Calculated properties

When H<sub>2</sub>S on unpassivated, bare Cu(111) (coverage 1.14 per nm², intact) is calculated with RPBE, the shortest bond length between an S atom of the adsorbate and an Cu atom of the surface is 2.57 angstrom.